TS1 for H<sub>2</sub>SO<sub>4</sub>-assisted Si–N hydrolysis of Si(NHSiH<sub>3</sub>)<sub>3</sub>-NH<sub>2</sub> (Si3N4 cluster model) in water, 3 further explicit waters, etchant at 1 mol/L, its parts already together, associative path; at this point: Si-O forms by B3LYP-D4/C-PCM -> Si–N distance to the leaving group 1.910 angstrom, imaginary frequency magnitude 68 cm⁻¹, r(Si–O, forming) 2.369 angstrom, bond angle between the attacking and departing groups 176 °
the second intermediate in the aqueous cleavage of the Si-N bond of Si(NH2)3-NH2 (a cluster model of silicon nitride) by F⁻ with NH4⁺, 3 further explicit waters, etchant at 1 mol/L, its parts already together, associative path; at this point: adduct by B3LYP-D4/C-PCM -> Si–N distance to the leaving group 1.992 angstrom, new-bond length d(Si–F) 1.722 angstrom, angle of the new bond relative to the bond to the leaving group 179 °
first intermediate along the Si–N bond-breaking pathway for Si(NH<sub>2</sub>)<sub>3</sub>-NHSiH<sub>3</sub> (SiN_x cluster model) + NH<sub>3</sub> in water, 3 further explicit waters, etchant at 1 mol/L, associative path; at this point: adduct by B3LYP-D4/C-PCM -> Si–N distance to the leaving group 1.752 angstrom
fourth intermediate in the aqueous cleavage of the Si-N bond of SiF3-N(SiH3)2 (a cluster model of silicon nitride) by H2PO4⁻, 3 further explicit waters, etchant at 1 mol/L, associative path; at this point: adduct by B3LYP-D4/C-PCM -> Si–N distance to the leaving group 1.973 angstrom